Calculated properties

formula & space group & case & method & result \\
\hline
Zr & P6$_{3}$/mmc, #194 & Sc_Zr at an edge ⟨a⟩ dislocation with a prismatic glide plane, b = 1/3⟨11-20⟩, ξ ∥ [0001], gliding on (1$\bar{1}$00), periodic images of the defect 10.2 Å apart along the line & DFT (PBEsol) & distance from Sc to its nearest atom (at the core) 3.08 Å; Löwdin charge of Sc (at the core) 0.38 e; distance of its best site from the core's centre 4.3 Å; excess Voronoi volume of its best site in the clean core 3.7 % \\
SiC & P6$_{3}$mc, #186 & substitutional Sc on the Si site at the Si-core 30° Shockley partial in the basal plane, 4H polytype, Burgers vector 1/3⟨1-100⟩, line along ⟨11-20⟩, glide plane (0001), core structure: glide set, with its core atoms paired along the line, one defect per 12.3 Å of line & r2SCAN meta-GGA & distance from Sc to its nearest atom (in the bulk, charge -1) 2.11 Å; Löwdin charge of Sc (in the bulk, charge -1) 1.06 e \\